Calculated properties

conversion of adsorbed Rh(CH₂CHCH₂)(CO)₂ and adsorbed oxygen into adsorbed Rh(CH₂CHCH₂)(CO) and adsorbed CO₂ on Rh(100) by RPBE//rev-vdW-DF2 (remark: the saddle is only one stage's, and another may be higher; DFT didn't follow the whole path) → E_act vs. separately adsorbed reactants 1.08 eV
amorphous phase of InGaZnO₄, reaction Ga-O + H2O → Ga-OH + H-O of one molecule with one Ga-O bond, at one 1.84 Å bond picked as typical, with the attacked Ga bonded to 4 O, and the leaving O to 2 Ga and 1 Zn at angles of 115° and 122° to the bond by PBE0-D3(BJ) on r2SCAN+rVV10 geometries (remark: a learned potential made the glass; the attacked bond doesn't fully break; a higher saddle may lie on the way) → theoretical Γ-point band gap of the cell at the transition state 3.36 eV
aqueous conversion of [Cr(NH3)(H2O)5]²⁺ (octahedral, quintet) to [Cr(NH3)(H2O)4]²⁺ (square pyramidal, quintet), balanced by liquid water by PBE0-D3(BJ)/SMD//B3LYP-D4 with no outer waters (remark: not checked against measurements) → standard Gibbs free energy change at 25 °C -1.1 kJ/mol
reaction Ru(acac)3* → Ru(CH3C(O)CC(CH3)O)(acac)2* + H* on Al-terminated RuAl(100) precovered with 22.3 Ru per nm², 1.61 nm² cell, acac: acetylacetonate by harmonic transition-state theory on optB88-vdW//rev-vdW-DF2 (remark: the same calculation in rev-vdW-DF2 missed its lab check on clean surfaces' barriers; the search may have missed a lower arrangement of the layer; may be too fast, as any rise to the separated fragments isn't counted) → log10 of the forward rate constant in s⁻¹ at 200 °C 3.1, log10 of the forward rate constant in s⁻¹ at 300 °C 4.9, log10 of the forward rate constant in s⁻¹ at 400 °C 6.2, log10 of the reactive sticking probability at 300 °C 0.0
4H-SiC (P63mc) with V on 1.56% of the Si sites (7.6×10²⁰ cm⁻³), periodic array of neutral dopants, site beside 4 C (quasi-cubic), at the undoped r2SCAN lattice, site symmetry m, no spin-orbit coupling by DFT (r2SCAN) (remark: not checked against measurements; another form is close in energy, and other methods may prefer it) → average energy of the spin-majority V d-derived level within the conduction band, referenced to the valence-band maximum 2.83 eV, bottom of the majority-spin V d level in the conduction band, above the valence band edge 2.46 eV, top of the vanadium d level, majority spin, in the conduction band, above the valence band edge 3.58 eV, majority-channel occupation of the conduction-band V d level 0.0 %, V character of the majority spin V d-derived conduction-band level 51 %
bulk SrF2 in Fm-3m, etch reaction SrF2(s) + 2 CO(g) → SrF2(CO)2(g) by RPBE//r2SCAN+rVV10 (remark: only r2SCAN+rVV10 has a lab check's verdict) → overall ΔE per removed atom 2.89 eV
O1 Zn1, (Ag(Zn) + In(Zn)) complex, charge +1, spin 1/2, about C1 symmetry, nucleus: O with 3 Zn at 1.97 to 1.98 Å and 1 Ag at 2.19 Å, 2.19 Å from the atom with the most spin by PBEsol on HSE06 geometries → ¹⁷O Fermi contact term -30.9 MHz, ¹⁷O anisotropic HFCC A_aniso (A∥ = A_iso + 2A_aniso) -23.7 MHz, ¹⁷O nuclear quadrupole coupling e²Qq/h -2.32 MHz, spin density integrated over the atom's Voronoi cell 0.150 electrons
gallium zinc oxide (amorphous, 1 Ga per 1 Zn), O atom (bonded to 3 Ga at 1.85 to 1.95 Å), defect-free, quenched sample 7 by LAK on r2SCAN geometries (remark: such values missed their lab check; a learned potential made the glass) → nuclear quadrupole coupling constant C_Q of ¹⁷O 4.09 MHz
orthorhombic Mo1 N1 in Pnma, vacancy-mediated gallium diffusion, on Mo's site, paired with a vacancy of Mo, axes b < c < a by RPBE on r2SCAN geometries (remark: not checked against measurements; the perfect host can distort, which makes this less sure; a structure wasn't relaxed in its final electronic state; activation energies built on it missed their lab check) → migration energy in the (100) plane 3.07 eV, upper bound on the barrier to 3D long-range migration, E_m 3.39 eV, E_saddle,max (solute hops) − E_min (solute–vacancy pair) 0.98 eV
cubic BN, C(N) center, charge +1, C3v symmetry, atom: the defect's C, with 3 B as neighbours by DFT (r2SCAN) (remark: the structure may be metastable in r2SCAN) → on-site IFC along the stiffest principal axis (rest of the lattice fixed) 41.9 eV/Å², second-largest eigenvalue of the single-atom Hessian (all other atoms frozen) 38.9 eV/Å², self-force constant along the softest principal axis with the rest of the lattice frozen 16.4 eV/Å²
4H-SiC in P6₃mc, Hf(C) center, 4H polytype, hexagonal (h) C site, charge +2, Hf relaxed off the site, like an interstitial beside a vacancy by PBEsol (partly with r2SCAN force constants) + T-matrix (remark: not checked against measurements; the defect's scattering is probably a little low; a charged defect's resonance can depend on the cell's size; from a small supercell, whose images affect the defect strongly) → lowest resonance frequency in phonon scattering from the phase shifts, including broad resonances 3.3 THz
InAl3As4 in P-43m, Bi on Al's site, an ordered alloy by hybrid DFT (HSE06) → zero-phonon energy for electron capture at a centre of charge +1 1.22 eV, relaxation energy for electron capture in charge state +1 0.15 eV, mean energy of the phonons coupled to electron capture by a center of charge +1 32 meV, lower limit of the Huang-Rhys parameter for electron capture at q = +1 4.6, classical activation energy for non-radiative electron capture by a centre of charge +1 1.97 eV, luminescence band maximum for radiative capture of an electron by the defect with charge +1 1.07 eV